Computed values

We ran HSE06 on r²SCAN geometries on an O atom (bonded to 1 In, 1 Ga and 1 Zn; 3.16 Å from the defect) at interstitial H (charge -1; as a hydroxyl; nearest metals Ga at 2.4 Å, In at 2.5 Å, Zn at 2.7 Å, In at 2.9 Å and In at 3.0 Å) in low-density a-InGaZnO4 model with ρ = 4.75 g·cm⁻³ (remark: such values missed their lab check; a learned potential made the glass; metals trap two of the electrons, and in HSE06 such forms are almost never as stable as charge +1) and found that its quadrupole coupling C_Q of ¹⁷O is 5.06 MHz.
When tetrakis(dimethylamido)hafnium adsorbed on a full inhibitor layer of pivalic acid (bound by tBuCOOH + OH* → C5H9O2* + H2O; 2.8 per nm²), less one molecule per cell, on a-SiO2 (4.1 OH/nm²) (1.45 nm² cell, gas at 10 Pa) is calculated with transition-state theory on rev-vdW-DF2//r²SCAN+rVV10 (remark: not checked against measurements; one patch of a glass that a learned potential made; the slab has a lower form; with estimated vibrations), the log10 of the equilibrium fractional coverage by the intact molecule, ignoring reactions (250 °C) is -7.9.